Calculated properties

Q: What does DFT (PBEsol) give for BaCuNiP2 in I-4m2?
A: The volume is 18.4 Å³/atom.

Q: What does DFT (PBE) give for rutile SnO2 in #136 (+2% biaxial strain in the (001) plane, other dimensions held)?
A: The calculated smallest direct gap is 0.337 eV.
Experimentally, unstrained SnO2 (rutile, P42/mnm) has a band gap of 3.7 eV.